Simulation summary

1T-zirconium ditelluride (No. 164)
functional: HSE06+D3(BJ)
DOS within ~0.4 eV of E_F: 0.178 states/eV per atom

Y₅As₃ (No. 162), Pb substitutional on As, site fraction 1/18
functional: AM05
remark: doubtful: it includes the strain energy of another functional's geometry
substitutional energy: 1.94 eV